Simulation summary

Within PBEsol, tetragonal Ag<sub>4</sub>SrSe<sub>2</sub>I<sub>2</sub> (P4/mmm, No. 123) is found to have a formation enthalpy of -0.55 eV/atom.
Within HSE06@PBE, rhombohedral ordered Na<sub>0.5</sub>Li<sub>0.5</sub>NbO<sub>3</sub> (R3, No. 146) (under an applied pressure of 8 GPa) is found to have a calculated smallest valence-to-conduction band gap at the same k-point of 5.248 eV.
Within PBEsol, cubic VNiP (F-43m, No. 216) (under +3.6% shear between [001] and [110]) is found to have an average nearest-neighbour interatomic distance of 2.308 Å, a d<sub>min</sub>(Ni–first shell) of 2.301 Å and a maximum distance from Ni to its first-shell neighbors of 2.358 Å.
Within PBEsol, InCuO (Cmme) is found to have a density of states within about 0.4 eV of the Fermi energy of 0.146 states/eV per atom.
perovskite RbMnF<sub>3</sub> (Pm-3m, No. 221) was studied in CHGNet 0.3.0 (machine-learned potential), where its cell volume per atom equals 15.9 Å3/atom.
Within PET-OMat-S (machine-learned potential), tetragonal ordered Mg<sub>0.2</sub>Cd<sub>0.8</sub>S (I-4m2, No. 119) is found to have an elastic constant C<sub>44</sub> of 26.46 GPa.
An ultrathin sheet of Sb<sub>2</sub>SeTe<sub>2</sub> (uniaxial strain of +3% parallel to the shortest primitive vector) was studied in PBE, where its average nearest-neighbour interatomic distance equals 3.006 Å, its thickness between the outermost atoms equals 7.015 Å, its d<sub>min</sub>(Te–first shell) equals 2.999 Å, its maximum distance from Te to its first-shell neighbors equals 3.020 Å and its in-plane lateral strain equals -0.693 %.
Within PBEsol+U, HfZr2TiSe8 (I-42m) is found to have a harmonic average of the effective mass of holes over crystal directions of 0.323 mₑ.
monoclinic ordered Sn<sub>0.25</sub>Ge<sub>0.75</sub>S<sub>0.5</sub>Se<sub>0.5</sub> (Pm, No. 6) ((001)-plane biaxial strain: +1.6%, cell clamped out of plane) was studied in rev-vdW-DF2, where its E<sub>strain</sub> equals 3.138 meV/atom and its mean in-plane normal stress in the tension-positive convention equals 1.381 GPa.
Within r²SCAN, monoclinic Ge<sub>2</sub>Sb<sub>2</sub>Se<sub>5</sub> (Cm, No. 8) is found to have a cell volume per atom of 26.7 Å3/atom.
orthorhombic K<sub>4</sub>As<sub>3</sub> (Cmcm, No. 63) was studied in PET-OMat-S (machine-learned potential), where its cell volume per atom equals 34.2 Å3/atom.
orthorhombic SrNiPt (Imma, No. 74) was studied in PBEsol, where its calculated E<sub>gap</sub> equals 0.00 eV.
tetragonal GaP (I-4m2, No. 119) was studied in PBE, where its formation enthalpy equals 0.06 eV/atom. Measurements on GaP (sphalerite, F-43m) find a formation enthalpy of -24.4 kcal/mol (298 K, dissociation pressure).
rhombohedral ordered PbS<sub>0.75</sub>Se<sub>0.125</sub>Te<sub>0.125</sub> (R-3m, No. 166) (-1.5% strain along the [0001] axis, no transverse cell relaxation) was studied in WC (remark: doubtful: the gap is so narrow that the bands may be inverted), where its conduction-band effective mass equals 0.12 mₑ.
Within PW91, FePtNi2 (Pmm2) is found to have a density of states within about 0.4 eV of the Fermi energy of 0.912 states/eV per atom, a spin polarization around the Fermi energy of -53.10 % and a largest on-site spin moment of 3.039 Bohr magnetons.
Within PET-OMAD-S (machine-learned potential), orthorhombic W<sub>2</sub>ReO<sub>9</sub> (Cmmm, No. 65) is found to have a cell volume per atom of 14.9 Å3/atom.